Calculated properties

According to WC, ordered Mg0.5Cd0.5O (P3m1, No. 156) (remark: doubtful: it includes the strain energy of another functional's geometry) has an excess enthalpy over a mechanical mixture of P63mc CdO and P63mc MgO of 37.76 meV/atom.

At the SevenNet-0 (machine-learned potential) level, MgCd3O4 (P3m1) (remark: doubtful: the cell and its end members may not have kept one structure) shows an excess enthalpy over a mechanical mixture of P63mc CdO and P63mc MgO of 28.95 meV/atom.